Computed values

r2SCAN meta-GGA gives the (010) surface of Y3RhPd2InSn2 (Amm2) (19.9 Å film) an average nearest-neighbour interatomic distance of 2.837 Å, a film thickness (nucleus to nucleus) of 18.26 Å and a minimum nearest-neighbour distance of 2.712 Å.
r2SCAN meta-GGA predicts that the (100) surface of ScAsTe (P4/nmm) (5.8 Å film) has an average nearest-neighbour interatomic distance of 2.874 Å, a film thickness (nucleus to nucleus) of 4.154 Å and a minimum nearest-neighbour distance of 2.755 Å.
r2SCAN meta-GGA predicts that the (010) surface of Hf2RuSi2 (C2/m) (6.0 Å film) has an average nearest-neighbour interatomic distance of 2.491 Å, a film thickness (nucleus to nucleus) of 4.243 Å and a minimum nearest-neighbour distance of 2.281 Å.
HSE06 hybrid DFT gives the (010) surface of Cs2CaClI3 (Immm) (12.1 Å film) an average nearest-neighbour interatomic distance of 3.202 Å, a film thickness (nucleus to nucleus) of 9.968 Å and a minimum nearest-neighbour distance of 2.706 Å.